Calculations on CaPd2Ge2 (I4/mmm, No. 139) with r2SCAN meta-GGA yield a volume per atom of 19 Å³/atom.
With PBEsol's harmonic phonons, and in part a learned potential's expansion of a structure that it relaxed and DFT didn't, we obtain for NaZrReH6 (F-43m, No. 216) a bandgap shift ΔEg due to zero-point motion of -425 meV, an Eg(300 K) − Eg(static) of -594 meV and a temperature coefficient of the band gap near 300 K of -1.052 meV/K.
With r2SCAN+rVV10, we obtain for Hf2Sb3Te (Cm, No. 8) a calculated band-gap energy of 0.0 eV.
Calculations on TlBi2 (Cmmm, No. 65) with DFT (PBEsol) yield a volume per atom of 31 Å³/atom.